First-principles data

When a Ge$_\text{Si}$ center in YAu$_2$Si$_2$ (#139) (1 in every 10 substituted) is calculated with PET-MAD-S 1.6 (machine-learned potential), the energy of substitution is 0.3 eV.